Zr2FePtSb2 [I-42d] | DFT-r2SCAN | distance to the next valence band 0.00 eV
PbCd(SeO₃)₂ [R3̄] | DFT-r2SCAN | distance to the next valence band 0.19 eV
Cs4K2BiP [P-6m2] | r2SCAN+rVV10 | distance to the next valence band 0.04 eV
BaSn(PO4)2 [P-3] | DFT-r2SCAN | distance to the next valence band 0.00 eV